Simulation summary

Task: estimate the r2SCAN result for Hf2MoZn (P4/mmm).
Answer: formation energy -0.20 eV atom⁻¹

Task: estimate the r²SCAN+U result for TlNiCo3O8 (C2/m).
Answer: effective electron mass in the b direction 0.63 m_e, electron m* at 3° relative to the a axis 0.74 m_e and conduction-band effective mass at 3° from the normal to the (001) plane 7.0 m_e